DFT results

Within ωB97M-V/SMD//B3LYP-D4 with no outer waters, [Au(C2H3O2)(OH)(H2O)2]+ (solvent: water) (square planar, singlet, ligand bound by 1 carboxyl O; ligand, in any protonation state: acetate) is found to have an IAO partial charge of Au of 1.50 e, an intrinsic atomic orbital (IAO) charge of the acetato ligand of -0.44 e, an intrinsic atomic orbital (IAO) charge of the hydroxo ligand of -0.45 e, an average IAO charge per water ligand of 0.19 e and a most positive IAO partial charge among the hydrogen atoms of 0.468 e.